Simulation summary

Hg2LaZn [Fm-3m], substitutional indium on the zinc site, on 1 of 8 sublattice sites by DFT-r2SCAN -> density of states within about 0.4 eV of the Fermi energy 0.413 states/eV per atom
Al2CaNi3 [P6/mmm], substitutional strontium on the calcium site, on 1 of 6 sublattice sites by DFT-r2SCAN -> density of states within about 0.4 eV of the Fermi energy 0.421 states/eV per atom
Ge3SiC [Cm], Al substituting for Si (next to 1 C), 25% Al by DFT-r2SCAN -> density of states within about 0.4 eV of the Fermi energy 0.086 states/eV per atom
CuMg3Y2 [R-3m], neutral magnesium on the copper site, periodic cell with 24 atoms by DFT (LDA) -> density of states within about 0.4 eV of the Fermi energy 0.970 states/eV per atom
Co2Fe3Ga3 [R3m], neutral cobalt on the gallium site (site 3 of 3), periodic cell with 48 atoms by vdW-DF2 (remark: doubtful) -> density of states within about 0.4 eV of the Fermi energy 0.839 states/eV per atom, near-E_F spin polarization -8.24 %, net spin magnetisation per cell 4.393 μ_B, maximum local spin moment 2.475 μ_B
ScHf2Pt2 [P4/mbm] by DFT-PBEsol -> density of states within about 0.4 eV of the Fermi energy 0.920 states/eV per atom
SrAuP [I-4m2], neutral O interstitial, 30-atom cell by vdW-DF2 -> density of states within about 0.4 eV of the Fermi energy 0.180 states/eV per atom
Nb3S4 [P-3m1], substitutional molybdenum on the niobium site (site 1 of 2), on 1 of 12 sublattice sites by DFT (LDA) -> density of states within about 0.4 eV of the Fermi energy 0.349 states/eV per atom
BRh6Sn4 [P63/mmc] by DFT-HSE06 -> density of states within about 0.4 eV of the Fermi energy 0.176 states/eV per atom
MgO8V4 [Pm] by r2SCAN+D3(BJ)-ATM -> density of states within about 0.4 eV of the Fermi energy 0.415 states/eV per atom, near-E_F spin polarization 100 %, maximum local spin moment 1.392 μ_B
O4WY [C2/c] by DFT-r2SCAN -> density of states within about 0.4 eV of the Fermi energy 0.436 states/eV per atom
ScCu4P2 [P42/mnm], neutral P vacancy, 28-atom cell by DFT-HSE06 -> density of states within about 0.4 eV of the Fermi energy 0.233 states/eV per atom
Au4PtSc5 [P4/mmm], substitutional titanium on the scandium site (site 2 of 3), on 1 of 20 sublattice sites by r2SCAN+SOC -> density of states within about 0.4 eV of the Fermi energy 0.722 states/eV per atom
CoOsV2 [P4/mmm] by DFT-PBEsol -> density of states within about 0.4 eV of the Fermi energy 1.085 states/eV per atom, near-E_F spin polarization 13.53 %, maximum local spin moment 1.313 μ_B, orbital magnetic moment of the most magnetic element 0.061 μ_B, E_mix (ref. VCo and VOs, both Pm-3m) -26.09 meV atom⁻¹
Ni3RuV4Zr4 [Amm2], neutral ruthenium on the zirconium site (next to 6 Ni, 1 Ru, 5 V and 4 Zr), periodic cell with 36 atoms by HISS -> density of states within about 0.4 eV of the Fermi energy 0.636 states/eV per atom
C2PS3Y6 [C2/m], substitutional silicon on the carbon site, on 1 of 6 sublattice sites by r2SCAN+rVV10 -> density of states within about 0.4 eV of the Fermi energy 0.163 states/eV per atom
Ca3Ni4Sn4 [I-43m], neutral nickel vacancy, periodic cell with 33 atoms by HSEsol -> density of states within about 0.4 eV of the Fermi energy 0.472 states/eV per atom
CaPd3Si2 [Imm2], substitutional yttrium on the calcium site (site 2 of 2), on 1 of 6 sublattice sites by DFT-HSE06 -> density of states within about 0.4 eV of the Fermi energy 0.303 states/eV per atom
Zr3In [P63/mmc] by HISS (remark: doubtful: the average over energy may be far from the value at the Fermi level itself, and can even change the other way) -> density of states within about 0.4 eV of the Fermi energy 0.679 states/eV per atom
BaPdSn3 [I4mm], neutral tin vacancy (8-fold site), periodic cell with 25 atoms by r2SCAN+D3(BJ) -> density of states within about 0.4 eV of the Fermi energy 0.385 states/eV per atom
Hf2ZnC [P63/mmc], B substituting for C, 1 in 8 by DFT-HSE06 -> density of states within about 0.4 eV of the Fermi energy 0.431 states/eV per atom
Al9Cu2Ir [P4/mmm], neutral aluminum vacancy (site 3 of 4), periodic cell with 48 atoms by r2SCAN+SOC -> density of states within about 0.4 eV of the Fermi energy 0.331 states/eV per atom
Ti2Ru [I4/mmm] by r2SCAN+SOC -> density of states within about 0.4 eV of the Fermi energy 0.973 states/eV per atom
AlTaV [Imma], neutral vanadium on the tantalum site, periodic cell with 36 atoms by BLYP -> density of states within about 0.4 eV of the Fermi energy 0.867 states/eV per atom